DFT results

Compound & Case & Method & Remark & d$_{TS}$(Hf–F) of the bond formed in the reaction [Å] & d$_{TS}$(O–Hf) of the bond formed in the reaction [Å] & d$_{TS}$(Hf–O) of the bond cleaved in the reaction [Å] & d$_{TS}$(F–Hf) of the bond cleaved in the reaction [Å] & Lower bound on the magnitude of the imaginary vibrational frequency at the transition state [cm-1] & Zero-point correction to the TS energy referenced to the separated reactants [eV] \\
\hline
a-HfO$_{2}$ with 6.7 F/nm² & reaction F* + Hf(MeCp)2Me(OMe) → OMe* + Hf(MeCp)2MeF (Hf(MeCp)2Me(OMe) = methoxo(methyl)bis(methylcyclopentadienyl)hafnium), simulation cell cross-section 1.19 nm² & r²SCAN+rVV10 & one patch of a glass that a learned potential made; the saddle may be that of another motion; the slab has a lower form & 2.04 & 2.01 & 3.19 & 2.10 & 27 & 0.08 \\